MgHfAl2 (space group P4/mmm), neutral Mg-on-Hf antisite, 32-atom cell, from the pure elements | r2SCAN+rVV10+SOC | defect formation energy: 1.45 eV
ordered Mg₁.₅Zn₁.₅La (space group R3m), neutral vacancy on the Zn sublattice (V_Zn) (site 1 of 3), 32-atom cell, from the pure elements | r2SCAN | defect formation energy: 0.71 eV
MgMn₂Pd₅ (space group I4/mmm), neutral vacancy on the Mg sublattice (V_Mg), 32-atom cell, from the pure elements | HSE06 (remark: doubtful: it includes the strain energy of another functional's geometry) | defect formation energy: 3.07 eV
La₄Cu₂O (space group I4/mmm), neutral vacancy on the O sublattice (V_O), 35-atom cell, from the pure elements | HSE06 (remark: doubtful: it includes the strain energy of another functional's geometry) | defect formation energy: 6.50 eV
SrRh4Si3 (space group P4/mmm), neutral Sr vacancy, 32-atom cell, from the pure elements | r2SCAN+rVV10+SOC (remark: doubtful: it includes the strain energy of another functional's geometry) | defect formation energy: 3.94 eV
RbHS (space group R3m), neutral vacancy on the Rb sublattice (V_Rb), 36-atom cell, from the pure elements | r2SCAN (remark: doubtful: it includes the strain energy of another functional's geometry) | defect formation energy: 4.01 eV
Ba₂AgZn₃In₄ (space group P4̄m2), neutral Ba on the In site (Ba_In) (site 2 of 3), 30-atom cell, from the pure elements | r2SCAN (remark: doubtful) | defect formation energy: 0.96 eV
ordered Ta₀.₃₇₅Nb₀.₆₂₅P (space group Amm2), neutral vacancy on the Ta sublattice (V_Ta) (site 1 of 2), 32-atom cell, from the pure elements | BEEF-vdW | defect formation energy: 4.31 eV
YRhPtSi₂ (space group I4̄m2), neutral vacancy on the Si sublattice (V_Si), 25-atom cell, from the pure elements | SevenNet-l3i5 (machine-learned potential) | defect formation energy: 1.93 eV
Ti₄Fe₃Pd (space group P4/mmm), neutral vacancy on the Fe sublattice (V_Fe) (site 3 of 3), 32-atom cell, from the pure elements | LDA (remark: doubtful: it includes the strain energy of another functional's geometry) | defect formation energy: 1.73 eV
SrAg2GaSn (space group I4mm), neutral Sr vacancy, 25-atom cell, from the pure elements | HSE06 (remark: doubtful: it includes the strain energy of another functional's geometry) | defect formation energy: 3.47 eV
HfZrNbS₆, neutral vacancy on the Hf sublattice (V_Hf) in a sheet, 36-atom cell, from the pure elements | SG4 (remark: doubtful: it includes the strain energy of another functional's geometry) | defect formation energy: 5.16 eV